Simulation summary

orthorhombic YScTiO₅ [Pbam, orthorhombic] was studied in r2SCAN, where its ρ equals 4.56 g/cm3 and its E_coh equals 7.05 eV atom⁻¹. Within r2SCAN+rVV10, Sc2Te2Se [Fddd] is found to have a ρ of 5.09 g/cm3, a ΔE vs. competing phases of 10 meV/atom and an E_coh of 4.84 eV atom⁻¹. BaSi2 [P21/m] was studied in LAK, where its ρ equals 3.27 g/cm3 and its ΔE vs. competing phases equals 74 meV/atom. Experimentally, BaSi2 (orthorhombic BaSi2 type, Pnma) has a density of 3.54 g/cm³. Within r2SCAN+rVV10, triclinic TcCCl₇ [P-1, triclinic] is found to have a ρ of 2.79 g/cm3, a ΔE vs. competing phases of 8 meV/atom and an E_coh of 3.32 eV atom⁻¹.